Simulation summary

silicon (Si) in No. 227, under a constant hydrostatic tension of 2 GPa, in tension along [100], other stresses relaxed, stress and strain counted from the hydrostatic state by DFT (r2SCAN) → volume change (at 15% tensile strain) 9.5 %, volume change (at 17.5% tensile strain) 11.5 %, volume change (at 20% tensile strain) 13.6 %, volume change (at 22.5% tensile strain) 15.7 %, volume change (at 25% tensile strain) 17.6 %, volume change (at 27.5% tensile strain) 19.1 %
aluminum nitride (AlN) in No. 186, ordered alloy with Si substituting for 1 of 8 Al atoms, wurtzite structure, neutral Al7SiN8 cell of symmetry P3m1, in shear on (10-10) along [-12-10], other stresses relaxed by DFT (r2SCAN) → volume change (at 21% shear strain) -1.1 %, volume change (at 24.5% shear strain) -2.0 %, volume change (at 28% shear strain) -3.2 %